Computed values

We ran mBJ on trigonal CdZnTe2 (P3m1, No. 156) and found that its theoretical min. direct gap is 1.810 eV.
When orthorhombic Fe8Cu2Zn3B4 (Cmmm, No. 65) is calculated with DFT-PBE, the formation energy per atom is -0.04 eV/atom.
When VSnS2Se2 (P3m1) is calculated with PBE+D3(BJ), the magnetization M is 0.17 μ_B/atom.
When orthorhombic BePtS3 (Cmcm, No. 63) (at 4 GPa) is calculated with DFT-PBE, the theoretical density is 5.646 g/cc, the average nearest-neighbor distance is 2.147 Å and the average distance from the S site to the atoms in its nearest-neighbour shell is 2.129 Å.
When orthorhombic ZrTaSi2 (Pmc21, No. 26) is calculated with PBE+rVV10L, the near-Fermi-level density of states (DOS, window half-width ≈ 0.2 eV) is 0.418 states/eV per atom.
When monoclinic In4Al2P5Sb (Pm, No. 6) (-4.5% uniaxial strain along [001]) is calculated with DFT-PBEsol, the cell length a is 7.255 Å, the unit cell dimension b is 4.168 Å, the cell parameter along the c axis is 9.649 Å, the theoretical density is 4.495 g/cc, the average nearest-neighbor distance is 2.441 Å and the shortest center-to-vertex distance in the Sb coordination polyhedron is 2.608 Å.
When In2GaAlSe6 (R3) is calculated with DFT-PBE, the cell length a is 6.749 Å, the cell parameter along the c axis is 18.35 Å, the theoretical density is 5.506 g/cc, the average nearest-neighbor distance is 2.612 Å, the shortest center-to-vertex distance in the In coordination polyhedron is 2.702 Å and the longest In bond length in the first coordination shell is 2.925 Å.
We ran PBE+D3(BJ) on orthorhombic La2Cl3I3 (Amm2, No. 38) (+1.5% uniaxial strain along [100]) and found that its lowest ω_opt(Γ) (< 0 if imaginary) is 47.63 1/cm and its ⟨ε∞⟩ is 5.032.
We ran DFT-PBEsol on orthorhombic PbSrHf2O6 (Amm2, No. 38) (remark: doubtful: it includes the strain energy of another functional's geometry) and found that its formation energy per atom is -2.96 eV/atom.
When trigonal WSSe (P3m1, No. 156) is calculated with GFN1-xTB (tight binding), the average volume per atom is 17.8 Å³ per atom.
In experiments on unstrained GeO2 (hexagonal, quartz type, P3121), the band gap is 6.6 eV. We ran DFT-PBE on α-quartz GeO2 (P3121, No. 152) (+0.75% uniaxial strain along [11-20]) and found that its theoretical min. direct gap is 3.303 eV.
When cubic CuHg3 (Pm-3m, No. 221) is calculated with MACE-MPA-0 (machine-learned potential), the formation energy per atom is 0.26 eV/atom.